Computed values

With diffusion Monte Carlo on cohesion (with LDA's fixed nodes), we obtain for MgB9N in R-3m, no. 166 a DMC cohesive energy of 5.91 eV atom⁻¹. With diffusion Monte Carlo on cohesion (with LDA's fixed nodes), we obtain for Al5Sb3Te3 in Pmm2 a DMC cohesive energy of 3.41 eV atom⁻¹. Calculations on chalcopyrite LiAlTe2 with diffusion Monte Carlo on cohesion (with LDA's fixed nodes) yield a DMC cohesive energy of 3.41 eV atom⁻¹. Calculations on As16S17 in P1, no. 1 with diffusion Monte Carlo on cohesion (with LDA's fixed nodes) yield a DMC cohesive energy of 2.97 eV atom⁻¹. With diffusion Monte Carlo on cohesion (with LDA's fixed nodes), we obtain for Ca3Al2O6 in I4/mmm, no. 139 a DMC cohesive energy of 5.91 eV atom⁻¹. With diffusion Monte Carlo on cohesion (with LDA's fixed nodes), we obtain for YI3 in R-3 a DMC cohesive energy of 3.82 eV atom⁻¹. Experiment gives it a cohesive energy of 3.46 eV per atom (heats of formation). Calculations on BaIBr in Pnma, no. 62 with diffusion Monte Carlo on cohesion (with LDA's fixed nodes) yield a DMC cohesive energy of 4.07 eV atom⁻¹. Calculations on BaSeF in C2/m with diffusion Monte Carlo on cohesion (with LDA's fixed nodes) yield a DMC cohesive energy of 4.74 eV atom⁻¹.